{"formula": "tetragonal URhGa₅", "sg": "P4/mmm", "xc": "HSEsol", "mean density of states in a window of roughly ±0.2 eV centred on EF [states/eV per atom]": 0.314}
{"formula": "tetragonal YScAu₂Cd₂", "sg": "P4/mmm", "xc": "SCAN", "mean density of states in a window of roughly ±0.2 eV centred on EF [states/eV per atom]": 0.428}
{"formula": "orthorhombic Pt₃Sn", "sg": "Pmmn", "case": "fixed Ni₃Sn cell", "xc": "DFT (r2SCAN)", "mean density of states in a window of roughly ±0.2 eV centred on EF [states/eV per atom]": 0.293}
{"formula": "orthorhombic ScTi₂In₃", "sg": "Cmmm", "xc": "MGGAC", "mean density of states in a window of roughly ±0.2 eV centred on EF [states/eV per atom]": 0.879}